Computed values

amorphous InGaZnO₄, O atom (bonded to 2 In and 1 Ga at 1.86 to 2.20 Å), no defects, quench #8 | r2SCAN with semicore states (remark: such values missed their lab check; a learned potential made the glass) | ¹⁷O quadrupolar coupling constant C_Q: 4.78 MHz